1. Al₂Cu (I4/mcm), molybdenum atoms randomly occupying aluminum lattice sites, 6.2 per 100 lattice sites, or 9% of the Al sites: DFT-PBEsol typical Mo–Mo nearest-neighbor distance 3.91 Å, typical nearest-neighbor distance from Mo to Cu 2.67 Å, typical nearest-neighbor distance from Mo to Al 2.58 Å, typical Cu–Cu nearest-neighbor distance 2.37 Å, typical nearest-neighbor distance from Cu to Al 2.49 Å, typical Al–Al nearest-neighbor distance 2.71 Å